* pristine (001) facet of m-ZrO2, surface Zr atom (bonded to 6 O; 0.9 Å below the adsorbate-free surface's top heavy atom) beside reacted acetylacetone (enol) (split into C5H7O2 (on Zr) and H (on O)), adsorbed at a surface density of 0.93 × 10¹⁴ per cm²: r2SCAN ΔSCF on r2SCAN+rVV10 geometries (remark: its lab check passed, but had no case like this; the surface is metastable, as it has a lower form; its calibration, in a metal, may not carry over; other products may be lower; less sure for a transition metal in a compound) BE(Zr 3d5/2) relative to E_vac of the surface prior to adsorption (single-line experimental calibration) 187.17 eV